First-principles data

formula	space group	method	remark	E_mix (ref. HfSn2S6 and HfTi2S6, both C2/m) [meV atom⁻¹]
HfTiSnS6	Cm	LDA (VWN)	doubtful: it includes the strain energy of another functional's geometry	20.25